DFT results

Calculations on TiCl4 adsorbed on a full inhibitor layer of acetylacetone (enol) (bound by Hacac + NH2* → C5H7O2* + NH3; 3.4 per nm²), less one molecule per cell, on amorphous Si3N4 with 4.3 NH2 and 4.3 NH per nm² (1.16 nm² cell, gas at 10 Pa) with transition-state theory on rev-vdW-DF2//r2SCAN+rVV10 (remark: not checked against measurements; one patch of a glass that a learned potential made; the slab has a lower form; with estimated vibrations) yield a log10 of the equilibrium fractional coverage by the intact molecule at 250 °C, ignoring reactions of -5.3. Calculations on MoO2Cl2 adsorbed on a full inhibitor layer of pyridine (bound by pyridine → C5H4N* + ½ H2; 4.7 per nm²) on clean W(110) (lateral cell area 1.48 nm², under 10 Pa of gas) with transition-state theory on r2SCAN+rVV10 (remark: not checked against measurements; it binds more strongly between the inhibitors; the adsorbed precursor is ionized, so this holds only at about one per cell; with estimated vibrations) yield a log10 of the equilibrium fractional coverage by the intact molecule at 400 °C, ignoring reactions of -5.8. Calculations on MoO2Cl2 adsorbed on a full inhibitor layer of butanoic acid (bound by nPrCOOH + OH* → C4H7O2* + H2O; 4.5 per nm²) on a-Al$_2$O$_3$ slab with 7.2 surface OH per nm² (lateral cell area 1.11 nm², under 10 Pa of gas) with transition-state theory on rev-vdW-DF2//r2SCAN+rVV10 (remark: not checked against measurements; one patch of a glass that a learned potential made; the slab has a lower form; with estimated vibrations) yield a log10 of the equilibrium fractional coverage by the intact molecule at 400 °C, ignoring reactions of -10.3. Calculations on tricarbonyl(trimethylenemethane)ruthenium adsorbed on a full inhibitor layer of butanethiol (bound by BuSH + OH* → C4H9S* + H2O; 3.0 per nm²), less one molecule per cell, on hydroxylated m-ZrO$_2$($\bar{1}$11) slab carrying 4.5 bridging OH per nm² (lateral cell area 1.33 nm², under 10 Pa of gas) with transition-state theory on ωB97M-V//r2SCAN+rVV10 (remark: not checked against measurements; with estimated vibrations) yield a log10 of the equilibrium fractional coverage by the intact molecule at 250 °C, ignoring reactions of -4.0. With transition-state theory on ωB97M-V//r2SCAN+rVV10, we obtain for pyridine adsorbed on model SiOCH: methylated a-SiO$_2$, 2.8 Si-CH$_3$ nm⁻², 1.4 OH nm⁻² (lateral cell area 1.45 nm², under 10 Pa of gas) (remark: not checked against measurements; one patch of a glass that a learned potential made; the slab may have a lower form) a log10 of the equilibrium fractional coverage by the intact molecule at 250 °C, ignoring reactions of -5.2. Calculations on bis(ethylcyclopentadienyl)ruthenium adsorbed on a full inhibitor layer of trimethoxy(propyl)silane (bound by Si(nPr)(OMe)3 + H* → SiC5H13O2* + CH4O; 2.0 per nm²), less one molecule per cell, on amorphous WO$_3$ surface bearing 4.1 OH groups per square nanometer, a model of the native oxide on W metal (lateral cell area 1.46 nm², under 10 Pa of gas) with transition-state theory on r2SCAN+rVV10 (remark: not checked against measurements; one patch of a glass that a learned potential made; with estimated vibrations) yield a log10 of the equilibrium fractional coverage by the intact molecule at 250 °C, ignoring reactions of -5.2. Calculations on MoCl5 adsorbed on a full inhibitor layer of hexanethiol (bound by HexSH → C6H13* + S* + ½ H2; 2.6 per nm²), less one molecule per cell, on bare Mo(110) (1.54 nm² cell, gas at 10 Pa) with transition-state theory on rev-vdW-DF2//r2SCAN+rVV10 (remark: not checked against measurements; its electronic state is in doubt; with estimated vibrations) yield a log10 of the equilibrium fractional coverage by the intact molecule at 400 °C, ignoring reactions of 0.0. Calculations on bis(cyclopentadienyl)dimethylhafnium adsorbed on a full inhibitor layer of aniline (bound by aniline + OH* → C6H6N* + H2O; 4.2 per nm²), less one molecule per cell, on amorphous HfO2 with 6.7 OH per nm² (1.19 nm² cell, gas at 10 Pa) with transition-state theory on r2SCAN+rVV10 (remark: not checked against measurements; one patch of a glass that a learned potential made; with estimated vibrations) yield a log10 of the equilibrium fractional coverage by the intact molecule at 250 °C, ignoring reactions of -7.1. Calculations on (cyclopentadienyl)tris(dimethylamido)hafnium adsorbed on a full inhibitor layer of ethanol (bound by EtOH → C2H5O* + ½ H2; 5.7 per nm²), less one molecule per cell, on clean Ru(0001) (lateral cell area 1.57 nm², under 10 Pa of gas) with transition-state theory on optB88-vdW//r2SCAN+rVV10 (remark: not checked against measurements; with estimated vibrations) yield a log10 of the equilibrium fractional coverage by the intact molecule at 250 °C, ignoring reactions of -7.8. Calculations on HfI4 adsorbed on O-covered TiN(111) (1 ML O in the sites the next N layer would occupy), 1/3 of the O carrying H (lateral cell area 0.93 nm², under 10 Pa of gas) with transition-state theory on r2SCAN+rVV10 (remark: not checked against measurements) yield a log10 of the equilibrium fractional coverage by the intact molecule at 250 °C, ignoring reactions of -1.4. Calculations on bis(cyclopentadienyl)cobalt adsorbed on Cu$_2$O(100) with 5.6 bridging OH/nm² (model of native copper oxide) (lateral cell area 1.43 nm², under 10 Pa of gas) with transition-state theory on rev-vdW-DF2//r2SCAN+rVV10 (remark: not checked against measurements) yield a log10 of the equilibrium fractional coverage by the intact molecule at 250 °C, ignoring reactions of -7.8. With transition-state theory on ωB97M-V//r2SCAN+rVV10, we obtain for H2O adsorbed on a full inhibitor layer of trimethoxy(propyl)silane (bound by Si(nPr)(OMe)3 + H* → SiC5H13O2* + CH4O; 2.0 per nm²) on amorphous TiO2 with 4.1 OH per nm² (1.46 nm² cell, gas at 10 Pa) (remark: r2SCAN+rVV10 missed its lab check on layers' densities and losses; one patch of a glass that a learned potential made; the reference surface relaxed to a lower form) a log10 of the equilibrium fractional coverage by the intact molecule at 250 °C, ignoring reactions of -3.9. Calculations on PH3 adsorbed on Si0.5Ge0.5(100)-(2×1), with one H on each dimer atom (1.22 nm² cell, gas at 10 Pa) with transition-state theory on rev-vdW-DF2//r2SCAN+rVV10 (remark: not checked against measurements; one random arrangement of the alloy) yield a log10 of the equilibrium fractional coverage by the intact molecule at 250 °C, ignoring reactions of -8.6. With transition-state theory on rev-vdW-DF2//r2SCAN+rVV10, we obtain for tetrakis(dimethylamido)hafnium adsorbed on a full inhibitor layer of acetic acid (bound by AcOH + OH* → C2H3O2* + H2O; 4.1 per nm²), less one molecule per cell, on a-MoO$_3$ surface (4.1 OH nm⁻²) representing the native oxide of molybdenum (lateral cell area 1.46 nm², under 10 Pa of gas) (remark: not checked against measurements; a structure isn't fully relaxed; its electronic state is in doubt; one patch of a glass that a learned potential made; the reference layer relaxed to a lower form; with estimated vibrations) a log10 of the equilibrium fractional coverage by the intact molecule at 250 °C, ignoring reactions of -4.8. With transition-state theory on optB88-vdW//r2SCAN+rVV10, we obtain for bis(cyclopentadienyl)ruthenium adsorbed on a full inhibitor layer of 3-hexyne (bound by hexyne → C6H9* + ½ H2; 2.7 per nm²) on clean Cu(111) (lateral cell area 1.48 nm², under 10 Pa of gas) (remark: not checked against measurements; with estimated vibrations) a log10 of the equilibrium fractional coverage by the intact molecule at 250 °C, ignoring reactions of -6.5.